First-principles data

When Sn4Ni4VTi3 in P-43m is calculated with r²SCAN, the ρ is 7.32 g/cc, the decomposition energy (negative if stable) is 29 meV/atom, the E_coh is 4.65 eV atom⁻¹ and the DOS at E_F is 0.23 per eV per atom.